DFT results

At the AM05 level, Cr₂VN₃ (R32) (fixed VW₂N₃ cell) shows a net magnetization of 0.24 μ_B/atom.